{"formula": "ScPb2PS6", "sg": "Fm-3m", "xc": "PBE", "remark": "doubtful: it includes the strain energy of another functional's geometry", "formation energy from the elements [eV per atom]": -0.39}
{"formula": "Ag3Au", "sg": "R-3m, No. 166", "xc": "revPBE+D3(BJ)", "remark": "doubtful: it includes the strain energy of another functional's geometry", "formation energy from the elements [eV per atom]": -0.03}
{"formula": "F6InTl2V", "sg": "Fm-3m, No. 225", "xc": "PBEsol", "formation energy from the elements [eV per atom]": -2.09}
{"formula": "PbTe4Zn3", "sg": "P3m1, No. 156", "xc": "SevenNet-l3i5+D3(BJ) (machine-learned potential)", "formation energy from the elements [eV per atom]": -0.32}
{"formula": "CaMnIrP2", "sg": "I-4m2", "xc": "PBEsol", "formation energy from the elements [eV per atom]": -0.87}
{"formula": "Cu2MgO4Si", "sg": "P-3m1, No. 164", "xc": "PBE", "formation energy from the elements [eV per atom]": -1.33}
{"formula": "LaO8Si2Ta", "sg": "I-4, No. 82", "xc": "PBE", "formation energy from the elements [eV per atom]": -2.82}
{"formula": "CNVW", "sg": "Pmm2, No. 25", "xc": "SevenNet-l3i5 (machine-learned potential)", "formation energy from the elements [eV per atom]": -0.55}
{"formula": "IrMn6N2Ni", "sg": "P4/mmm, No. 123", "xc": "PET-OMat-S (machine-learned potential)", "formation energy from the elements [eV per atom]": -0.25}
{"formula": "AgLi3Se2", "sg": "R-3m", "xc": "r2SCAN", "formation energy from the elements [eV per atom]": -0.88}
{"formula": "MgS2Se2Zn3", "sg": "P3m1, No. 156", "xc": "PBE", "formation energy from the elements [eV per atom]": -0.86}
{"formula": "GaIn3P4", "sg": "Amm2, No. 38", "xc": "MS2", "remark": "doubtful: it includes the strain energy of another functional's geometry", "formation energy from the elements [eV per atom]": -0.24}
{"formula": "Cu5W", "sg": "R-3c, No. 167", "xc": "r2SCAN", "formation energy from the elements [eV per atom]": 0.37}
{"formula": "F12Pb2TaY", "sg": "C222, No. 21", "xc": "PET-MAD-S 1.6 (machine-learned potential)", "formation energy from the elements [eV per atom]": -3.43}
{"formula": "HfO8Zr3", "sg": "Amm2, No. 38", "xc": "SevenNet-l3i5 (machine-learned potential)", "formation energy from the elements [eV per atom]": -3.35}
{"formula": "BiGeSbTe4", "sg": "R3m, No. 160", "xc": "rVV10", "formation energy from the elements [eV per atom]": -0.01}
{"formula": "BrCsI2Sn perovskite", "sg": "P4/mmm, No. 123", "xc": "r2SCAN", "formation energy from the elements [eV per atom]": -1.28}
{"formula": "Ge6S3Se2Te", "sg": "P4/mmm, No. 123", "xc": "PBE", "formation energy from the elements [eV per atom]": -0.13}
{"formula": "Ag5In3O4", "sg": "C2/m, No. 12", "xc": "PW91", "remark": "doubtful: it includes the strain energy of another functional's geometry", "formation energy from the elements [eV per atom]": -0.27}
{"formula": "La2NiP2Se", "sg": "P-6m2", "xc": "PBEsol", "formation energy from the elements [eV per atom]": -0.71}
{"formula": "As2Ga2In2PSb", "sg": "Pmm2, No. 25", "xc": "PBE", "formation energy from the elements [eV per atom]": -0.22}
{"formula": "BrCuILi", "sg": "P3m1, No. 156", "xc": "r2SCAN", "formation energy from the elements [eV per atom]": -1.04}
{"formula": "KSnPBr2", "sg": "P-6m2", "xc": "PW91", "formation energy from the elements [eV per atom]": -0.78}
{"formula": "PdPtSi", "sg": "P-62m, No. 189", "xc": "PBEsol", "formation energy from the elements [eV per atom]": -0.77}